Calculated properties

Formula, Space group, System, Theory, Remark, Result
Fe, Fm-3m, "(001) surface, 15.3 Å film", DFT (PBEsol), doubtful, mean distance to the nearest neighbour 2.360 Å; distance between the film's outermost nuclei 13.46 Å; shortest distance between two atoms 2.327 Å
GeSi3TaW (010), #38, 4.6 Å film, DFT (PBEsol), -, mean distance to the nearest neighbour 2.537 Å; distance between the film's outermost nuclei 2.868 Å; shortest distance between two atoms 2.481 Å
potassium hexachloropalladate (111), #225, 11.5 Å film, DFT (PBE), -, mean distance to the nearest neighbour 2.577 Å; distance between the film's outermost nuclei 8.488 Å; shortest distance between two atoms 2.343 Å
GePdPtSi (010), #26, 12.2 Å film, r2SCAN meta-GGA, -, mean distance to the nearest neighbour 2.438 Å; distance between the film's outermost nuclei 10.97 Å; shortest distance between two atoms 2.356 Å
NiAs-type CuSn (10-10), #194, 7.1 Å film, DFT-LDA, -, mean distance to the nearest neighbour 2.507 Å; distance between the film's outermost nuclei 5.337 Å; shortest distance between two atoms 2.442 Å
KNaTe (001), #62, 4.7 Å film, DFT (PBE), -, mean distance to the nearest neighbour 3.141 Å; distance between the film's outermost nuclei 3.374 Å; shortest distance between two atoms 3.026 Å
S3SnSr (010), #62, 5.8 Å film, DFT (PBEsol), -, mean distance to the nearest neighbour 2.523 Å; distance between the film's outermost nuclei 6.548 Å; shortest distance between two atoms 2.340 Å
fcc nickel (311), -, 9.4 Å film, DFT (PBEsol), -, mean distance to the nearest neighbour 2.392 Å; distance between the film's outermost nuclei 8.112 Å; shortest distance between two atoms 2.366 Å
CeGe2Ni2 (100), #139, 6.1 Å film, DFT (PBEsol), -, mean distance to the nearest neighbour 2.435 Å; distance between the film's outermost nuclei 4.318 Å; shortest distance between two atoms 2.249 Å
GeSeSnTe, #26, "free-standing 2D crystal, 1 layer", rev-vdW-DF2, -, mean distance to the nearest neighbour 2.720 Å; height between the outermost atoms 2.777 Å; lattice constant a 4.205 Å; lattice constant b 4.656 Å
gold (111), #229, 7.5 Å film, DFT (PBEsol), -, mean distance to the nearest neighbour 2.727 Å; distance between the film's outermost nuclei 6.088 Å; shortest distance between two atoms 2.697 Å
Li4O4W (101), #87, 5.9 Å film, DFT (PBE), -, mean distance to the nearest neighbour 1.916 Å; distance between the film's outermost nuclei 4.896 Å; shortest distance between two atoms 1.879 Å